First-principles data

We ran vdW-DF-cx on a neutral vacant Si site (VSi) (site 2 of 2) in ordered Sn$_{0.2}$Ge$_{0.6}$Si$_{0.2}$ (space group Cm) (simulation box of 30 atoms) and found that its density of states N(E) averaged over approximately E$_F$ ± 0.4 eV is 0.229 states/eV per atom. When LaPt2Au2 (space group Immm) is calculated with optB88-vdW, the density of states N(E) averaged over approximately E$_F$ ± 0.4 eV is 0.360 states/eV per atom. When a freestanding sheet of ZnPS$_3$ is calculated with r2SCAN+D3(BJ)-ATM, the EA is 3.2 eV. We ran HSE06 on a Sb substitutional on Si (SbSi) (site 2 of 3) in Fe$_{11}$Si$_5$ (space group Pm-3m) (substituted fraction x = 1/10) and found that its density of states N(E) averaged over approximately E$_F$ ± 0.4 eV is 0.410 states/eV per atom, its net magnetic moment of the simulation cell (spin only) is 50.51 μ_B and its highest spin moment of any atom is 2.974 μ_B. When the (11-20) surface plane of NbTa$_2$VC$_4$ (space group R-3m) (6.2-Å-thick slab) is calculated with r2SCAN+SOC, the work function Φ is 4.1 eV. When Sn$_4$Ni$_2$Co (space group R-3m) is calculated with PET-OMat-S (machine-learned potential), the bulk modulus is 97 GPa. When Ir substituting for Co in Hf5Co2Pt (space group Fmmm) (1 in 8) is calculated with r2SCAN+rVV10 (remark: doubtful: it includes the strain energy of another functional's geometry), the substitutional energy is -1.4 eV. When a neutral vacant Si site (VSi) (site 2 of 5) in Si$_5$C (space group P-3m1) (simulation box of 36 atoms) is calculated with GGA-PBEsol, the density of states N(E) averaged over approximately E$_F$ ± 0.4 eV is 0.171 states/eV per atom. We ran EAM (force field) on the (110) surface of Pt3Au (space group P4/mmm) (7.9 Å film) and found that its E$_{surf}$ is 1.2 J/m2. We ran r²SCAN on the (100) surface plane of AgRhTe$_4$ (space group P2/m) (10.2-Å-thick slab) and found that its work function Φ is 5.3 eV. When the (0001) surface plane of AlTaSi (space group P3$_2$12) (9.0-Å-thick slab) is calculated with WC, the theoretical bandgap energy is 0.0 eV. When a neutral Ga antisite on the In site (GaIn) (site 1 of 3) in Ga$_4$In$_3$As$_7$ (space group P1) (28-site supercell, all Δμ = 0 relative to the elemental phases) is calculated with optB86b-vdW (remark: doubtful: it includes the strain energy of another functional's geometry), the formation energy is -0.3 eV.